Calculated properties

DFT-r2SCAN run on VMoO5 (P4/n), (001) surface finished: ionization potential = 6.00 eV
DFT-r2SCAN run on Ca3Ag4I10 (P-1), (001) surface finished: ionization potential = 6.51 eV
DFT-r2SCAN run on Cd₂TeS (116) (No. 115) finished: ionization potential = 5.75 eV
DFT-r2SCAN run on Mg₄V₆N₁₂Te (110) (No. 217) finished: ionization potential = 5.70 eV
DFT-r2SCAN run on AlCrP2O2N4 (P-1), (100) surface finished: ionization potential = 7.33 eV
DFT-r2SCAN run on CaAlTiN₃ (001) (No. 4) finished: ionization potential = 4.14 eV
DFT-r2SCAN run on Mg4Zr13O30 (P-1), (2-21) surface finished: ionization potential = 6.81 eV
DFT-r2SCAN run on Rb₄Ga₄Ge₁₉ (110) (No. 218) finished: ionization potential = 4.11 eV
r2SCAN+rVV10 run on InAl₄BiSb₄ (112̄0) (No. 160) finished: ionization potential = 4.84 eV
r2SCAN+U run on Na2NiTiO4 (P2/c), (10-1) surface finished: ionization potential = 4.69 eV
DFT-r2SCAN run on CsPO3 (P-421c), (101) surface finished: ionization potential = 6.21 eV
r2SCAN+rVV10 run on Sb₃AsO₆ (010) (No. 7) finished: ionization potential = 5.65 eV